Calculated properties

Formula, Space group, Case, Theory, Remark, E_surf [J m-2]
Pd1 Ru5 Zr6(001) surface, Immm, 13.8 Å slab, DFT-HSE06, doubtful: it includes the strain energy of another functional's geometry, 2.17
Cr1 Mo4 V8(110) surface, C2/m, 7.6 Å slab, DFT-PBEsol, -, 3.28
S2 Sb6 Te7(110) surface, C2/m, 8.2 Å slab, GAM, doubtful: it includes the strain energy of another functional's geometry, -0.01
Al1 Ca4 Ga2(10-11) surface, R-3m, 4.4 Å slab, DFT-r2SCAN, -, 0.74
La3 N3 Ni2 P2(100) surface, I4/mmm, 3.8 Å slab, DFT-HSE06, doubtful: it includes the strain energy of another functional's geometry, 1.13
Cu1 O1 P1 U1(100) surface, P4/nmm, 5.6 Å slab, LDA+U, doubtful: it includes the strain energy of another functional's geometry, 1.78
Ga4 Sr1 Y1(100) surface, I-4m2, 4.2 Å slab, DFT-PBEsol, -, 1.05
Ti8In, I4/mmm, "(001) surface, 7.8 Å film", DFT-HSE06, doubtful: it includes the strain energy of another functional's geometry, 1.86
Rh1 Ti2(110) surface, I4/mmm, 6.4 Å slab, PET-OMat-S (machine-learned potential), -, 1.87
SbAlTe3, P-1, "(100) surface, 8.1 Å film", DFT-PBEsol, -, 0.13
ordered Hf₀.₅Ti₀.₅C(100) surface, Pmmn, 9.5 Å slab, HISS+SOC, doubtful: it includes the strain energy of another functional's geometry, 4.01
Ti8C3N2, C2/m, "(110) surface, 15.4 Å film", DFT-PBEsol, -, 2.63
Ge1 Ni1 V1(001) surface, P2₁/m, 13.4 Å slab, DFT-HSE06, doubtful: it includes the strain energy of another functional's geometry, 3.22
Ga2 Ni5 Sb1(100) surface, I4/mmm, 9.3 Å slab, DFT-PBEsol, -, 1.62
La3 P1 Se2(001) surface, Immm, 19.2 Å slab, DFT-HSE06, doubtful: it includes the strain energy of another functional's geometry, 0.72
Hf1 N3 Y2(11-20) surface, P-3m1, 10.0 Å slab, r2SCAN+SOC, doubtful: it includes the strain energy of another functional's geometry, 2.51